First-principles data

Formula, Case, Method, Remark, Result
F occupying the oxygen site in amorphous 1:1:2 In-Ga-Zn oxide, "net charge +1, twofold-coordinated fluoride, Zn–F = 2.03 Å, In–F = 2.16 Å", r2SCAN, a learned potential made the glass, highest harmonic wavenumber of the defect with the host atoms frozen 348 cm^-1; Bader charge q_Bader of that F -0.79 e
gaseous SiOClBr, name: bromochlorooxosilicon, binary-encounter-Bethe (BEB) theory on Hartree-Fock orbitals with an ωB97M-V threshold, this method missed its lab check, peak total electron-impact ionisation cross-section 10.1 Å²